DFT results

Task: estimate the MS-B86bl result for a Zn_Si center in tetragonal ZrNi2Si2 (zirconium nickel silicide) [I4/mmm] (1-in-10 replacement).
Answer: electronic DOS in a window of about ±0.4 eV centered on the Fermi energy 0.632 states/eV per atom

Q: What does BLYP give for Fe3Pt4Ni [Pmma]?
A: The electronic DOS in a window of about ±0.4 eV centered on the Fermi energy is 0.845 states/eV per atom, the spin polarization P close to the Fermi level is -46.66 % and the largest atomic spin magnetic moment is 3.008 Bohr magnetons.

Task: estimate the MS1 result for a Hf_In⁰ center in hexagonal MgHf4InN2 (magnesium hafnium indium nitride) [P-6m2] (32 atoms/cell).
Answer: electronic DOS in a window of about ±0.4 eV centered on the Fermi energy 0.497 states/eV per atom

Q: What does r2SCAN give for a Ni_Pt center (12-fold site) in tetragonal intermetallic Pt5Sn2 [P4/mmm] (1-in-20 replacement)?
A: The electronic DOS in a window of about ±0.4 eV centered on the Fermi energy is 0.292 states/eV per atom.

Task: estimate the OFR2 result for rhombohedral LiTl2TiCl6 (lithium thallium titanium chloride) [R-3].
Answer: electronic DOS in a window of about ±0.4 eV centered on the Fermi energy 0.403 states/eV per atom, spin polarization P close to the Fermi level 99.95 % and largest atomic spin magnetic moment 0.884 Bohr magnetons

Q: What does HSE06 give for an Au_Zn⁰ center in trigonal Zr3RhNiAuZn3 [P3] (27 atoms/cell)?
A: The electronic DOS in a window of about ±0.4 eV centered on the Fermi energy is 0.534 states/eV per atom.

Task: estimate the r2SCAN result for a neutral Bi interstitial in Ru2BiO6 [P-31m] (27-atom cell).
Answer: electronic DOS in a window of about ±0.4 eV centered on the Fermi energy 0.602 states/eV per atom

Q: What does r2SCAN+rVV10 give for a Zn_Fe center in cubic intermetallic HfTaFe4 [F-43m] (1-in-16 replacement)?
A: The electronic DOS in a window of about ±0.4 eV centered on the Fermi energy is 0.656 states/eV per atom, the spin polarization P close to the Fermi level is -0.13 % and the largest atomic spin magnetic moment is 2.321 Bohr magnetons.

Q: What does PBEsol give for a neutral V vacancy (6-fold site) in V9W4 [R-3m] (52-atom cell)?
A: The electronic DOS in a window of about ±0.4 eV centered on the Fermi energy is 0.941 states/eV per atom.

Task: estimate the r2SCAN result for a Mo_Bi center in orthorhombic Cu3BiS4 (copper bismuth sulfide) [Pmn2_1] (1-in-4 replacement).
Answer: electronic DOS in a window of about ±0.4 eV centered on the Fermi energy 0.531 states/eV per atom

Q: What does r2SCAN give for rhombohedral Al4Zr2C5 (aluminum zirconium carbide) [R-3m]?
A: The electronic DOS in a window of about ±0.4 eV centered on the Fermi energy is 0.153 states/eV per atom.

Q: What does r2SCAN+D3(BJ)-ATM give for a Te_Se center (site 1 of 2) in rhombohedral Pd3AgSe6 (palladium silver selenide) [R3] (1-in-24 replacement) (remark: doubtful)?
A: The electronic DOS in a window of about ±0.4 eV centered on the Fermi energy is 0.434 states/eV per atom.

Q: What does MS1 give for tetragonal BaIr4Ge6 (barium iridium germanide) [I-42m]?
A: The electronic DOS in a window of about ±0.4 eV centered on the Fermi energy is 0.246 states/eV per atom.

Q: What does PBEsol give for Ti2Mo3Si3 [Ibam]?
A: The electronic DOS in a window of about ±0.4 eV centered on the Fermi energy is 0.633 states/eV per atom, the G_Hill is 119.4 GPa, the Young's modulus E in the Hill approximation is 302.0 GPa, the Poisson's ratio from the Hill-averaged bulk and shear moduli is 0.265, the polycrystalline longitudinal sound velocity is 7.407 km s⁻¹ and the polycrystalline transverse sound velocity is 4.189 km s⁻¹.

Q: What does HSE12s give for a neutral Ga vacancy in MgCo6GaC2 [Fm-3m] (40-atom cell)?
A: The electronic DOS in a window of about ±0.4 eV centered on the Fermi energy is 0.365 states/eV per atom, the spin polarization P close to the Fermi level is -66.35 %, the total magnetization of the cell is 43.48 Bohr magnetons and the largest atomic spin magnetic moment is 1.993 Bohr magnetons.

Q: What does HSE12s give for monoclinic Sc6Sb2As3Te [C2/m]?
A: The electronic DOS in a window of about ±0.4 eV centered on the Fermi energy is 0.215 states/eV per atom.

Task: estimate the MS-B86bl result for an O_N center in tetragonal MgTaN2 (magnesium tantalum nitride) [I4_1/amd] (1-in-16 replacement).
Answer: electronic DOS in a window of about ±0.4 eV centered on the Fermi energy 0.175 states/eV per atom

Q: What does r2SCAN give for a neutral Ni vacancy (site 1 of 3) in Y2Ni4GeAs3 [P-4m2] (30-atom cell)?
A: The electronic DOS in a window of about ±0.4 eV centered on the Fermi energy is 0.463 states/eV per atom.

Task: estimate the r2SCAN result for a Hf_Nb center (site 1 of 2) in trigonal intermetallic TaNb2WCo12 [P3m1] (1-in-6 replacement).
Answer: electronic DOS in a window of about ±0.4 eV centered on the Fermi energy 0.854 states/eV per atom

Task: estimate the MN12-L result for a V_Au⁰ center (next to 4 Al, 6 Au, 1 Mg and 3 Sc) in rhombohedral intermetallic MgScAu4Al2 [R-3m] (32 atoms/cell).
Answer: electronic DOS in a window of about ±0.4 eV centered on the Fermi energy 0.368 states/eV per atom

Q: What does HSEsol give for a V_In⁰ center in tetragonal intermetallic Pd8In2Bi [P4/mmm] (33 atoms/cell)?
A: The electronic DOS in a window of about ±0.4 eV centered on the Fermi energy is 0.408 states/eV per atom.

Task: estimate the PBEsol result for CaZn2Ga3 [P6/mmm].
Answer: electronic DOS in a window of about ±0.4 eV centered on the Fermi energy 0.343 states/eV per atom

Q: What does MS-B86bl give for a neutral Al-on-Cu antisite (next to 2 Al and 10 Cu) in Cu7Al [Fm-3m] (32-atom cell)?
A: The electronic DOS in a window of about ±0.4 eV centered on the Fermi energy is 0.296 states/eV per atom.

Q: What does vdW-DF3-opt1 give for tetragonal NbCrN (niobium chromium nitride) [P4/nmm]?
A: The electronic DOS in a window of about ±0.4 eV centered on the Fermi energy is 0.393 states/eV per atom.

Task: estimate the PBEsol result for a Ba_Sr center (14-fold site) in monoclinic Sr10Si10O [C2/m] (1-in-20 replacement).
Answer: electronic DOS in a window of about ±0.4 eV centered on the Fermi energy 0.327 states/eV per atom

Q: What does HSE06 give for ScRh2Pt [P4/mmm]?
A: The electronic DOS in a window of about ±0.4 eV centered on the Fermi energy is 0.587 states/eV per atom.

Q: What does HISS give for Y substituting for Mo in MoP2 [Cmc21] (1 in 12)?
A: The electronic DOS in a window of about ±0.4 eV centered on the Fermi energy is 0.140 states/eV per atom.

Task: estimate the PBEsol result for trigonal intermetallic BaMgZn2Ga2 [P-3m1].
Answer: electronic DOS in a window of about ±0.4 eV centered on the Fermi energy 0.451 states/eV per atom

Task: estimate the r2SCAN result for orthorhombic Y5Ge3 (yttrium germanide) [Fmmm].
Answer: electronic DOS in a window of about ±0.4 eV centered on the Fermi energy 0.879 states/eV per atom

Task: estimate the r2SCAN result for orthorhombic ZnNiGaO4 (zinc nickel gallium oxide) [Imma].
Answer: electronic DOS in a window of about ±0.4 eV centered on the Fermi energy 0.172 states/eV per atom, spin polarization P close to the Fermi level 99.89 % and largest atomic spin magnetic moment 0.915 Bohr magnetons

Q: What does r2SCAN give for monoclinic intermetallic Sr2IrIn2 [C2/m]?
A: The electronic DOS in a window of about ±0.4 eV centered on the Fermi energy is 0.612 states/eV per atom.

Q: What does r2SCAN give for a V_Cu⁰ center in hexagonal intermetallic CaCu2Zn3 [P6/mmm] (36 atoms/cell)?
A: The electronic DOS in a window of about ±0.4 eV centered on the Fermi energy is 0.429 states/eV per atom.